At the r2SCAN+rVV10 shifted to the HSE06 gap level, Rb2KCdBr5 (I4/mcm) shows a direct optical absorption onset E_onset at 1 μm⁻¹ of 4.28 eV, a computed absorption onset relative to the band gap of 0.21 eV, a direct optical absorption onset E_onset at 10 μm⁻¹ of 5.02 eV, a 589 nm absorption coefficient due to k-conserving transitions of 0.00 per μm and an ideal PCE at 0.5 μm absorber thickness (direct transitions only) of 0.0 %.